DFT results

According to r2SCAN+rVV10, CeBiOS2 [R-3m] has a volume of 22.5 Å³ per atom.

At the r2SCAN+rVV10 level, Zn2SnSiN4 [Pc, No. 7] shows a density of 5.92 g/cm³, an energy above competing phases of 11 meV/atom and a cohesive energy of 4.43 eV/atom.

According to HSE06 hybrid DFT, Na3(OH)Te [R3m] has a theoretical band gap of 3.10 eV.

At the HSE06 hybrid DFT level, LuSI [Pmmn] shows a net magnetic moment of 0.00 μB per atom.

According to a search for surface states (r2SCAN), BaSrCu2TeSeF2 [P4/nmm, No. 129] (remark: may differ on a face or cut of like energy) has a theoretical part of the gap that surface states fill of 0.39 eV, a theoretical reach of filled surface states into the gap of 0.34 eV and a theoretical reach of empty surface states into the gap of 0.04 eV.

At the r2SCAN+U+rVV10 level, Ba3NiO4 [R-3, No. 148] shows a largest atomic moment of 1.46 μB, a magnetisation of 0.00 T and a lead of parallel spins over the best other order of -1 meV per magnetic atom.

According to r2SCAN+rVV10, PbSn9O20 [P2/m, No. 10] has a volume of 12.2 Å³ per atom.

According to r2SCAN meta-GGA, Zr2WOs3(11-23) [R-3m, No. 166] has a work function of 4.35 eV.

According to r2SCAN meta-GGA, CsBaMnCrN4 [Pbcm, No. 57] has a surface energy of the lowest termination of the easiest face of 0.14 J/m² and a work function of the lowest termination of the easiest face of 0.98 eV.

According to DFT (PBEsol), ScNi4Si [Cmmm] has a shear modulus of 86 GPa and a Young's modulus of 224 GPa.

At the r2SCAN meta-GGA level, MgAl3 [Pm-3m, No. 221] shows a density of 2.53 g/cm³, an energy above competing phases of 18 meV/atom, a cohesive energy of 3.11 eV/atom and a states at Fermi level of 0.33 per eV per atom.

At the DD-RSH-CAM with spin-orbit coupling level, BaAg2GeS4 [I-42m, No. 121] shows a theoretical excess of the least direct gap over the band gap by DD-RSH-CAM of 0.51 eV.

At the RPBE level, Ti3Ta18Nb3Hg5Cd(0 0 1) [Cmm2, No. 35] shows an adsorption energy of H by RPBE of 0.01 eV, an adsorption energy of OH by RPBE of 0.00 eV and an adsorption energy of H less that of OH by RPBE of 0.01 eV.

At the r2SCAN meta-GGA level, Zn22Be3S24 [P1, No. 1] shows a density of 3.97 g/cm³.

At the r2SCAN meta-GGA level, Sm6Ge2OsS14 [P3, No. 143] shows a volume of 21.8 Å³ per atom.

According to r2SCAN meta-GGA, Mn7Ni8Al5 [P4/mmm, No. 123] has a density of 6.58 g/cm³, an energy above competing phases of 27 meV/atom, a cohesive energy of 4.30 eV/atom and a states at Fermi level of 0.55 per eV per atom.

At the r2SCAN meta-GGA level, the (110) surface of Cu16Cd8GeSi8Te7S24 [Cm] shows a surface energy of 0.44 J/m².

According to r2SCAN+rVV10, the (001) surface of Nb3SeS3 [P21/m] has a surface energy of 0.94 J/m².

According to r2SCAN meta-GGA, Bi6O8Te [R-3, No. 148] has an electronic permittivity by r2SCAN of 6.34.

At the r2SCAN+rVV10 level, NbS3-I shows a bulk modulus of 47 GPa.

According to r2SCAN+rVV10, Cu2CdSi2P4 [I-4, No. 82] has a volume of 19.0 Å³ per atom.

At the r2SCAN+rVV10 level, B2 RbF shows a net magnetic moment of 0.00 μB per atom.

At the band alignment (HSE06, as a correction to r2SCAN+rVV10) level, Li2MgGeSe4(0 1 0) [Pmn2_1, No. 31] (against: water) shows a margin for making hydrogen at pH 7 by HSE06 of 0.63 eV, a margin for making oxygen at pH 7 by HSE06 of 0.99 eV and a limiting margin for splitting neutral water by HSE06 at the most stable face of 0.63 eV.

According to the study of doping limits (r2SCAN+rVV10, against HSE06's band edges), Ge2TeSe [P6_3mc, No. 186] has a p-type doping limit above the valence-band top of -0.97 eV and a n-type doping limit below the conduction-band bottom of 0.31 eV.

According to HSE06 hybrid DFT, Lu3V8SiO24 [P1] has a formation energy of -2.75 eV per atom.

According to r2SCAN meta-GGA, Mg27Cd8SnTe36(2 1 1) [P-4m2, No. 115] (remark: may be polar) has a surface energy of 0.56 J/m².

At the r2SCAN+rVV10 level, Cu2HgGeTeSe3 [Cm, No. 8] shows a shear modulus of 23 GPa and a Young's modulus of 62 GPa.

At the r2SCAN meta-GGA level, CsRuIr2As3 [F222, No. 22] shows a formation energy of -0.51 eV per atom.

According to r2SCAN+rVV10, the neutral tellurium vacancy in Ca10Sb2Te7 [I-4m2, No. 119] has a change of the net moment by a vacancy of 0.00 μB.

According to r2SCAN meta-GGA, YHfTaO6 [P2_1/c, No. 14] has an electronic permittivity of 4.32, a lowest optical vibration at Γ of 56 cm⁻¹ and a highest vibration at Γ, with the longitudinal shift of 834 cm⁻¹.

At the r2SCAN+U (on a learned potential's structures, which DFT didn't relax again where its forces were small, with any size correction from that potential's own relaxations) level, 1T-MnO2 (ion: H, by: interstitial, directions: 1) (remark: here with no correction for the supercell's size) shows a migration barrier for interstitial H along the easiest path of 0.06 eV.

According to HSE06+D3, SbAsTe2S [P2_1/c, No. 14] has a theoretical band gap of 0.64 eV.